harmonic transition-state theory on optB88-vdW//rev-vdW-DF2 predicts that the reaction Ir(cyclo[C(CH2)CHCHCHCH])(cod)* → Ir(cod)* + cyclo[C(CH2)CHCHCHCH]* on Ir(111) (cod: 1,5-cyclooctadiene) (remark: the same calculation in rev-vdW-DF2 missed its lab check on barriers; an adsorbate's ring lies on the surface, and has nearly left its metal) has a log10 of the forward rate constant in s⁻¹ at 200 °C of 9.4, a log10 of the forward rate constant in s⁻¹ at 300 °C of 10.2 and a log10 of the forward rate constant in s⁻¹ at 400 °C of 10.7.
harmonic transition-state theory on rev-vdW-DF2 predicts that the reaction CH3CH2CH3* → CH3CH2CH2* + H* on Rh(100) (remark: this method missed its lab check on barriers) has a log10 of the forward rate constant in s⁻¹ at 200 °C of 8.6, a log10 of the forward rate constant in s⁻¹ at 300 °C of 9.2, a log10 of the forward rate constant in s⁻¹ at 400 °C of 9.6, a base-10 logarithm of the per-site reverse rate constant in s⁻¹ at 300 °C and unit coverages of 8.2 and a log10 of the reaction probability per gas-surface collision at 300 °C of -2.2.
harmonic transition-state theory on optB88-vdW//rev-vdW-DF2 predicts that the elementary step Ru(CH₂CHCH₂)₂* + O* → Ru(CH₂CHCH₂)(CH₂CHCH)* + OH* on Ru(0001) (remark: the same calculation in rev-vdW-DF2 missed its lab check on barriers; a lower path, on which other bonds change too, may exist; the barrier may be far too high, as the path may not begin at the reactant's lowest pose) has a log10 k_fwd (s⁻¹ per site, unit coverages) at 300 °C of -0.3, a log10 k_fwd (s⁻¹ per site, unit coverages) at 400 °C of 1.7 and a base-10 logarithm of the per-site reverse rate constant in s⁻¹ at 300 °C and unit coverages of 0.5.
harmonic transition-state theory on optB88-vdW//rev-vdW-DF2 gives CH₃CH₂OH* → CH₂CH₂OH* + H* on Cp-precovered Mo(110) (2.3 Cp/nm²) (cell cross-section 1.75 nm^2) (remark: the same calculation in rev-vdW-DF2 missed its lab check on clean surfaces' barriers) a log10 of the forward rate constant in s⁻¹ at 200 °C of 4.2, a log10 of the forward rate constant in s⁻¹ at 300 °C of 5.6, a log10 of the forward rate constant in s⁻¹ at 400 °C of 6.6 and a base-10 logarithm of the per-site reverse rate constant in s⁻¹ at 300 °C and unit coverages of 3.4.